DFT results

When La3Si2 (space group P4/mbm, no. 127) ((001) biaxial strain, ε = -2.4%) is calculated with DFT (LDA), the calculated bandgap energy is 0.0 eV.